First-principles data

EuCo2Al9 (P6/mmm), neutral interstitial Al, 24-atom simulation cell | PBE | maximum host-atom displacement: 1.132 Å
ordered Si0.75Ge0.25O2 (C2) | PBEsol | theoretical band-gap energy: 4.6 eV